Calculated properties

## alpha-quartz silicon(IV) oxide [P3₂21], C(O)–Naᵢ center, q = 0, S = 1/2, approximately C1 symmetry
DD-PBE0 on HSE06 geometries results
net spin magnetization summed over all C sites: 0.84 electrons
net spin magnetization summed over all Na sites: 0.00 electrons
net spin magnetization summed over all O sites: 0.12 electrons
net spin magnetization summed over all Si sites: 0.04 electrons

## hexagonal La2O3 [P-3m1], Ti on La's site, charge +2, spin 1/2, about Cs symmetry, nucleus: La with 7 O at 2.31 to 2.69 Å, 2.67 Å from the atom with the most spin
r²SCAN on HSE06 geometries results
remark: the isotropic part lacks core polarization
A_iso(¹³⁹La): 1.56 MHz
anisotropic ¹³⁹La hyperfine coupling constant b (A∥ = a + 2b): 29.2 MHz

## θ-Al2O3 [C2/m], Hf on Al's site next to interstitial H, charge -1, Cs symmetry, local vibrational mode: the highest of 3
r²SCAN results
harmonic frequency shift on replacing the defect's hydrogen with deuterium: -482.2 1/cm
ν(H)/ν(D) (harmonic, H → D at the defect): 1.389

## the second transition state in the aqueous cleavage of the Si-C bond of SiF3-CF3 (a cluster model of a low-k film, as made or after a plasma) by F⁻, 3 further explicit waters, etchant at 1 mol/L, associative path; at this point: Si-O forms
ωB97M-V/SMD//B3LYP-D4 results
Si-C Wiberg bond order (bond to the leaving group): 0.63
IAO atomic charge at the Si centre: 1.93 e
leaving C atom charge (IAO): 0.54 e
WBI of the forming Si–O bond: 0.05

## protonolysis channel of the gas-phase HfI₄ + (CH₃)₃CNH₂ reaction leading to Hf((CH₃)₃CNH)I3 + HI
ωB97X-D3(BJ) results
r(Hf–I) of the reacting bond in the first reactant: 2.64 Å
MBO of the reacting Hf–I bond in reactant 1: 1.26
q_Hirshfeld(Hf) in the first reactant: 0.39 e
r(H-N) for the reacting bond of reactant 2: 1.02 Å
Mayer bond index for the H-N bond that reacts in the second reactant: 0.99

## amorphous InGaZnO_x (In/Ga/Zn molar ratio 5/1/3), O atom (bonded to 2 In and 1 Zn at 1.92 to 2.10 Å), quenched sample no. 6, free of defects
HSE06 on r²SCAN geometries results
remark: such values missed their lab check; a learned potential made the glass
nuclear quadrupole coupling constant C_Q of ¹⁷O: 4.12 MHz

## Si-rich hydrogenated amorphous silicon nitride (a-SiN:H, 13 at.% H, Si₅₂N₅₆H₁₆ supercell), reaction Si-H + HCl → Si-Cl + H2 of one molecule with one Si-H bond, attacked site SiH_1N_2Si_1, representative 1.48 Å bond, leaving H bound to 1 Si
transition-state theory on r²SCAN+rVV10 results
remark: not checked against measurements; the glass is a bond-switching model; the highest of 2 saddles; a higher saddle may lie on the way; no tunnelling or back reaction
log10(A/s⁻¹) at 900 °C (ZPE term included in A): 13.8

## hafnon (hafnium(IV) silicate), Ir(Si) center
HSE06 results
remark: a further charge may be stable
lower limit of the stable charge states: -5 e

## a-InGaZnO₄ (cooling rate 3 K/ps), Zn atom (bonded to 4 O; 3.60 Å from the defect) at an O vacancy (charge +2; the missing O was bonded to 3 Ga; nearest metals Ga at 1.6 Å, Ga at 2.1 Å, Ga at 2.7 Å, Ga at 2.7 Å and In at 3.2 Å)
r²SCAN results
remark: such values missed their lab check; a learned potential made the glass; includes a lasting rearrangement of the glass
zinc-67 quadrupolar coupling C_Q: -13.2 MHz
electric field gradient asymmetry parameter: 0.56

## a-InZnO (In:Zn = 2:1), O atom (bonded to 3 In at 2.06 to 2.14 Å), quenched sample no. 8, free of defects
r²SCAN results
remark: such values missed their lab check; a learned potential made the glass
nuclear quadrupole coupling constant C_Q of ¹⁷O: 4.92 MHz
electric field gradient asymmetry parameter: 0.63

## argutite (germanium oxide), Ga(Ge)–Si(Ge) center, charge 0, spin 1/2, about Cs symmetry, nucleus: O with 3 Ge at 1.86 to 1.92 Å, 2.6 Å from the atom with the most spin, mean of 2 alike
r²SCAN on HSE06 geometries results
remark: in a test radical the isotropic part was over 25% off the all-electron value
Fermi contact hyperfine coupling a_iso of ¹⁷O: -3.04 MHz
anisotropic ¹⁷O hyperfine coupling constant b (A∥ = a + 2b): -5.50 MHz

## 4H-SiC(0001), with one OH on each top Si atom, reaction O-H* + SiH3(NiPr2) → O-SiH3* + HNiPr2 (first ligand exchange), 0.98 nm² cell
ωB97M-V//r²SCAN+rVV10 with a CCSD(T) cluster correction results
remark: not checked against measurements; on the hexagonally stacked one of this polytype's two terraces; the by-product is still bonded
ΔE_rxn from the separated reactants to the adsorbed products, prior to desorption: -0.35 eV

## Al-terminated NiAl(100) with O at the transition state for inward diffusion, O at 1.5 at./nm², between its strongest binding sites 0 to 2.15 Å and 2.15 to 4.3 Å under the surface
rev-vdW-DF2 results
vertical position of O above the clean surface's outermost atoms: -2.93 Å
closest oxygen–aluminum contact distance: 1.74 Å
closest oxygen–nickel contact distance: 2.00 Å
q_Bader(O): -1.52 e

## freestanding (100)-oriented tetragonal Hf₀.₅Zr₀.₅O₂ (P42/nmc) thin film with a thickness of 8 cation layers, indices based on a 3.6 × 3.6 × 5.2 Å unit cell, layered Hf/Zr ordering, 5 adsorbed H₂O per face, 37 Å² surface cell
one-shot HSE06 on r²SCAN+rVV10 orbitals and geometries results
remark: not checked against measurements; it may have no barrier to the lower form; only metastable
relative energy ΔE taking the bulk m-phase (P21/c) and isolated H₂O at 0 K as zero: -43.6 meV per cation

## cubic C (carbon) [Fd3̄m], B(C)–S(C) center, charge 0, spin 1/2, about Cs symmetry, nucleus: B with 3 C at 1.55 to 1.56 Å and 1 S at 1.72 Å, part of the defect, 1.72 Å from the atom with the most spin
DD-PBE0 on HSE06 geometries results
isotropic hyperfine parameter a for ¹¹B: -6.19 MHz
axial part b of the boron-11 hyperfine tensor (where A∥ = a + 2b): 0.86 MHz
nuclear quadrupole coupling constant of ¹¹B: 1.96 MHz
local spin population from Voronoi analysis: 0.006 electrons

## HfO₂ (hafnium dioxide), recoiling O atom, monoclinic baddeleyite, a < b < c, β = 99°, PKA coordinated by 3 Hf, 192-atom supercell at 0 K, recoil direction about 3° from [001] and 69° from the direction to a bonded neighbor, impact parameter 1.0 Å to the O atom 2.6 Å ahead, single trajectory at a PKA energy of 24.8 eV
r²SCAN molecular dynamics results
remark: may be off, as a trajectory didn't conserve energy well
E_pot(t = 2.6 fs) − E_pot(perfect crystal): 0.95 eV
E_pot(t = 3.91 fs) − E_pot(perfect crystal): 1.92 eV
E_pot(t = 5.9 fs) − E_pot(perfect crystal): 3.85 eV
E_pot(t = 8.67 fs) − E_pot(perfect crystal): 6.87 eV
E_pot(t = 12.44 fs) − E_pot(perfect crystal): 9.24 eV
E_pot(t = 18.43 fs) − E_pot(perfect crystal): 15.47 eV

## a-InZnO (In:Zn = 5:1), O atom (bonded to 3 In; 3.89 Å from the defect) at an O vacancy holding two H (charge 0; as two H on metals; the missing O was bonded to 3 In; nearest metals In at 2.0 Å, In at 2.3 Å, In at 2.5 Å, Zn at 2.9 Å and In at 3.4 Å)
HSE06 on r²SCAN geometries results
remark: such values missed their lab check; a learned potential made the glass
nuclear quadrupole coupling constant C_Q of ¹⁷O: 5.67 MHz

## zinc blende AlN co-doped with 16.7% Li and 16.7% Ta on the cation sites, cell and ions relaxed to zero stress, single Al₃₂Li₈Ta₈N₄₈ SQS cell
HSE06 on r²SCAN+rVV10 geometries results
remark: not checked against measurements
ΔE_VBM with respect to the wurtzite phase (aligned at anion sites): -0.09 eV
conduction band minimum relative to that of the wurtzite phase, anion-aligned: -0.24 eV

## vapor-phase ligand metathesis of PtCl₂(CO)₂ with In(CH₃)₃ giving Pt(CH₃)Cl(CO)₂ and In(CH₃)₂Cl
transition-state theory with Eckart tunneling on ωB97M-V//ωB97X-D3(BJ) results
remark: not checked against measurements
log₁₀ of the rate coefficient in cm³ molecule⁻¹ s⁻¹ at 100 °C in the high-pressure limit: -19.6
log₁₀ of the rate coefficient in cm³ molecule⁻¹ s⁻¹ at 200 °C in the high-pressure limit: -18.8
log₁₀ of the rate coefficient in cm³ molecule⁻¹ s⁻¹ at 300 °C in the high-pressure limit: -18.3
log₁₀ of the rate coefficient in cm³ molecule⁻¹ s⁻¹ at 400 °C in the high-pressure limit: -17.9

## SiHCl₃(ads) → SiCl₃(ads) + H(ads) on Mo₃Si(110) (Si termination, Br precoverage 7.4 nm⁻²), A = 1.35 nm²
r²SCAN+rVV10//rev-vdW-DF2 results
remark: the same calculation in rev-vdW-DF2 missed its lab check on clean surfaces' barriers; the layer rearranges into a higher form than its reference, and a lower one may exist; DFT didn't follow the whole path
intrinsic activation energy of the surface step, from the adsorbed reactant: 1.35 eV
transition-state energy relative to the gas-phase reactant: 1.00 eV

## cubic HfC (hafnium(IV) carbide) [Fm3̄m], V(Hf)× center
r²SCAN results
remark: not checked against measurements; the vacancy reconstructs
formation energy referenced to bulk Hf: 9.13 eV

## bare AlN(101̄0) surface, ordered monolayer of the phosphonic acid C12H24F3O3P (R-PO(OH)2 → RPO3H* + H*, R = 12,12,12-trifluorododecyl, H* on a surface anion), grafting density 3.24 molecules/nm², 1 per simulation cell
BEEF-vdW on rev-vdW-DF2 geometries results
remark: not checked against measurements; protons moved, so the layer isn't quite the equation's product
per-molecule reaction energy ΔE_r (from the uncoated surface and gaseous reactant, ΔE_r < 0 favorable): -7.10 eV

## amorphous In-Ga-Zn oxide (In:Ga:Zn = 1:3:2), Ga atom (bonded to 5 O; 3.41 Å from the defect) at an O vacancy holding one H (charge +1; as H on metal; the missing O was bonded to 1 Ga and 3 Zn; nearest metals Zn at 1.9 Å, Zn at 1.9 Å, Ga at 2.4 Å, Zn at 3.0 Å and Ga at 3.4 Å)
r²SCAN results
remark: not checked against measurements; a learned potential made the glass; without the cell's charged background, about 0.2 eV higher per unit of positive charge; with the core hole its sign may differ
initial-state contribution to the Ga 1s binding energy shift from the average over Ga atoms in the defect-free film: 0.07 eV
initial-state Ga 1s core-level binding energy shift relative to the same atom in the defect-free structure: 0.21 eV

## P42/nmc-phase ZrO₂ whose cation sites are 12.5% Y and whose O sites are 3.12% vacant, the vacancies compensating the dopant, Zr₂₈Y₄O₆₂ SQS supercell, one configuration, matched to the polar phase's (001) plane at 0% biaxial strain, own lowest-energy orientation
GGA-PBEsol results
remark: the same calculation in r2SCAN+rVV10 missed its lab check; a more distorted form of the stress-free polar phase is lower; the tetragonal cell is distorted, and is tetragonal only on average
film energy relative to the polar orthorhombic phase (Pca2_1) film: -23.0 meV per formula unit

## wurtzite zinc monoxide [P6₃mc], V(Zn)–Hᵢ center, total magnetic moment 2 μB for q = +1 and 1 μB for q = 0
DD-r²SCAN results
remark: the carrier changes its orbital on the way; from an extrapolated curve; such barriers missed their lab check, and real ones can be far lower
classical electron trapping barrier from configuration-coordinate potential energy curves, defect charge +1 before capture: 0.62 eV
classical barrier for hole capture at charge state 0 (configuration-coordinate diagram): 0.00 eV

## product complex of the gas-phase protolysis Sc(Me-amd)Cp2 + HI → Sc(Me-amd)CpI + CpH, singlet; Me-amd: N,N'-dimethylacetamidinate
PBE0-D3(BJ)//ωB97X-D3(BJ) results
remark: not checked against measurements
298 K enthalpy referenced to the isolated reactants: -57.9 kJ/mol

## Ge(100)-(2×1) with two H atoms per dimer, one at each end, O atom (in HO3Ru; bonded to H and Ru, and to Ge of the surface) of reacted RuO4 (split into GeHO3Ru (with GeH from the slab, on Ge) and O (on Ge)), adsorbed at an areal density of 0.78/nm²
r²SCAN on r²SCAN+rVV10 geometries results
remark: other products may be lower
ground-state partial charge on O from Bader analysis: -1.12 e

## reaction Ti(N(CH3)2)2Cl2* → Ti(CH3NCH2)(N(CH3)2)Cl2* + H* on Si-terminated C54-TiSi2(111) precovered with 8.8 Si per nm², A = 1.36 nm²
rev-vdW-DF2 results
d_TS(C-H), breaking bond: 1.65 Å
imaginary frequency of the transition state (magnitude, rigid slab): 488 1/cm
transition-state net Bader charge of the adsorbate: -0.17 e
ZPE correction to the forward barrier: -0.19 eV

## conversion of adsorbed (CH₃)₂NNH₂ to adsorbed CH₃N(CH₂)NH₂ plus adsorbed hydrogen on Ru(0001) covered beforehand by 1.3 DMBD per nm², 1.59 nm² cell, dmbd: 2,3-dimethylbutadiene
harmonic transition-state theory on r²SCAN+rVV10//rev-vdW-DF2 results
remark: the same calculation in rev-vdW-DF2 missed its lab check on clean surfaces' barriers; any barrier to entering the layer is left out; may be too fast, as any rise to the separated fragments isn't counted
log10 of the reactive sticking coefficient at 300 °C, neglecting site blocking by the layer: 0.0

## bare Ti(0001), C atom (bonded to 6 Ti of the surface) of reacted Mo(CO)6 (split into C4MoO4 (on Ti), C (on Ti), O (on Ti) and CO (on Ti)), coverage 0.84 per nm²
PBEsol ΔSCF on r²SCAN+rVV10 geometries results
remark: its lab check passed, but had no case like this; other products may be lower
C 1s core-level binding energy (CLBE, Fermi-level reference, aligned to one measured peak): 282.24 eV

## gas-phase dissociative electron attachment e⁻ + Hf(OMe)3(OSiMe3) → Hf(OMe)3 + OSiMe3⁻
ωB97M-V//ωB97X-D3(BJ) results
remark: not checked against measurements
0 K thermochemical threshold energy: 3.10 eV

## Si monovacancy near the interface between Si₃N₄ and Si(111), 1.7 Å into the Si from interface 1, at a site bonded to 4 Si
r²SCAN results
remark: one site in one model; shallow levels aren't counted; the defect moves or rebonds away from this site
single stable charge state over the full range of E_F in the Si gap: 0.00 e